## BiMoN3 in No. 63, -1% (001) biaxial strain
DFT (r2SCAN) results
average volume per atom: 14.4 Å3/atom

## PNO in I212121, -3% biaxial strain in the (010) plane
DFT (PBEsol) results
average volume per atom: 11.9 Å3/atom

## CuAlSSe in I212121
SG4 results
average volume per atom: 19.5 Å3/atom

## FeAsTe in P21/c
LAK results
average volume per atom: 18.9 Å3/atom

## ordered MoOBr0.5Cl3.5 in No. 1
SevenNet-0+D3(BJ) (machine-learned potential) results
average volume per atom: 22.5 Å3/atom

## YScSi in No. 129
SCAN results
average volume per atom: 22.7 Å3/atom

## Mn2SnTe4 in No. 65
PET-OMat-S (machine-learned potential) results
remark: not the ground state
average volume per atom: 27.7 Å3/atom

## Rb2MnI4 in No. 139, -1.5% (001) biaxial strain
DFT (PBEsol) results
average volume per atom: 40.1 Å3/atom

## Ru5CoAl6 in P4/mmm
DFT (PBEsol) results
average volume per atom: 12.9 Å3/atom

## MgAsO3 in No. 148
DFT (PBEsol) results
average volume per atom: 10.6 Å3/atom

## CoNiAg in No. 107
MACE-MPA-0 (machine-learned potential) results
average volume per atom: 13.4 Å3/atom

## In5AlAs2Sb4 in No. 156
PET-OMat-S (machine-learned potential) results
average volume per atom: 33.1 Å3/atom

## GaAlN2 in Pmmn
DFT (LDA) results
average volume per atom: 8.8 Å3/atom

## Ir10CoNi in No. 139
DFT (r2SCAN) results
average volume per atom: 13.7 Å3/atom

## CaCuP in No. 194
r2SCAN-L results
average volume per atom: 18.3 Å3/atom

## W2Nb2Ge3Si5 in P4mm
DFT (LDA) results
average volume per atom: 14.2 Å3/atom